orthorhombic ordered Sn0.5Si0.5O2 (C2221)
functional: r2SCAN
remark: doubtful
reciprocal of the direction-averaged inverse hole effective mass: 3.932 m_e